Simulation summary

Q: What does PET-OMat-S (machine-learned potential) give for CoNiB (010) (Ima2, #46) (t_film = 7.4 Å)?
A: The surface formation energy is 2.87 J m-2.

Task: estimate the LDA result for CaCuF4 (I4/mcm).
Answer: calculated widest band gap in the vicinity of the Fermi level 3.787 eV and calculated E_LUMO − E_HOMO 0.000 eV

Task: estimate the PBEsol result for TaMoC2 (Imm2, #44).
Answer: electronic density of states near the Fermi level (within about 0.4 eV) 0.515 states/eV per atom

Task: estimate the PBE result for the (11-20) surface of Cr2CO (P-6m2) (8.2 Å film) (remark: doubtful).
Answer: work function φ 4.36 eV